transition-state theory on rev-vdW-DF2//r²SCAN+rVV10 run on OH-terminated amorphous SiO₂ (4.1 OH nm⁻²), reaction O-[C3H9Si]* + TaCl5 → O-TaCl4* + [C3H9Si]Cl at a full inhibitor layer of (dimethylamino)trimethylsilane (bound by SiMe3(NMe2) + H* → SiC3H9* + C2H7N; 2.8 per nm²), less one molecule per cell,, 1.45 nm² cell, gas at 10 Pa (remark: not checked against measurements; one patch of a glass that a learned potential made; the slab has a lower form; with estimated vibrations) finished: log10 of the rate constant of the reaction from the adsorbed state in s⁻¹ (400 °C) = -0.2